tungsten (W) in Im-3m, ordered alloy with Cu on 1 of 16 W sites, charge-neutral W<sub>15</sub>Cu cell with Pm-3m symmetry, uniaxial tensile loading along [100], all other stress components relaxed to zero | DFT-r2SCAN | length of the most stretched W–W bond at 12.5% tensile strain 3.586 angstrom | length of the most stretched W–W bond at 13.8% tensile strain 3.614 angstrom | length of the most stretched W–W bond at 15% tensile strain 3.642 angstrom | length of the most stretched W–W bond at 16.2% tensile strain 3.662 angstrom | length of the most stretched W–W bond at 17.5% tensile strain 3.683 angstrom